Simulation summary

## InBP$_{2}$ [No. 156]
MACE-MPA-0 (machine-learned potential) results
lowest optical-branch frequency at the BZ center (negative for an imaginary mode): 87.03 cm^-1

## AgAsS$_{2}$ [No. 166]
revPBE+D3 results
lowest optical-branch frequency at the BZ center (negative for an imaginary mode): -45.66 cm^-1

## Ge$_{2}$SnTiO$_{6}$ [No. 38]
SevenNet-l3i5 (machine-learned potential) results
lowest optical-branch frequency at the BZ center (negative for an imaginary mode): -185.8 cm^-1

## VNb$_{3}$O$_{8}$ [No. 65]
SevenNet-0 (machine-learned potential) results
remark: not the ground state
lowest optical-branch frequency at the BZ center (negative for an imaginary mode): 12.32 cm^-1